First-principles data

formula & case & functional & remark & core-level Zr 3d5/2 binding-energy shift (relative to the substrate's own line) [eV] & initial-state part of the Zr 3d5/2 shift (relative to the substrate's own line) [eV] & final-state (screening) part of the Zr 3d5/2 shift (relative to the substrate's own line) [eV] \\
\hline
monoclinic ZrO$_2$($\bar{1}$11) hydroxylated to 4.5 bridged OH groups/nm² & surface Zr atom (bonded to 6 O, and to Cl of the adsorbate; 1.2 Å below the adsorbate-free surface's top heavy atom) beside intact adsorbed TaCl5, θ = 0.75 nm⁻² & r²SCAN ΔSCF on r²SCAN+rVV10 geometries & its lab check passed, but had no case like this; a bond of the surface opens; less sure for a transition metal in a compound & 0.50 & 0.49 & 0.01 \\